1. monoclinic CoDy2Ge2 (C2/m): GGA-PBE lattice parameter a 10.45 Å, cell length b 4.189 Å, unit cell dimension c 10.20 Å, angle between the a and c axes of the conventional cell 117.6 °
2. tetragonal H2LiN: GGA-PBEsol lattice parameter a 4.904 Å, unit cell dimension c 10.24 Å, density ρ 1.239 g/cm³, mean nearest-neighbour distance 1.295 Å, minimum first-shell distance around H 1.036 Å, maximum distance from H to its first-shell neighbors 1.038 Å [experimental value: a = 5.034, c = 10.256 Å (tetragonal), density 1.21 g/cm³]
3. orthorhombic CoCu2Ni2Rh (Pmm2): GGA-PBEsol lattice parameter a 2.543 Å, cell length b 3.510 Å, unit cell dimension c 7.622 Å, density ρ 9.920 g/cm³, mean nearest-neighbour distance 2.461 Å
4. SiGe (Pmma), -2% biaxial strain in the (100) plane: GGA-PBEsol lattice parameter a 3.960 Å, cell length b 3.845 Å, unit cell dimension c 5.420 Å, density ρ 4.053 g/cm³, mean nearest-neighbour distance 2.359 Å, minimum first-shell distance around Ge 2.364 Å